First-principles data

Q: What does SevenNet-l3i5+D3(BJ) (machine-learned potential) give for ordered LiGa0.5Al0.5Ge (R3m) (applied [11-20]–[0001] shear of +5.4%)?
A: The E_strained − E_unstrained is 4.409 meV/atom and the shear stress is 1.484 GPa.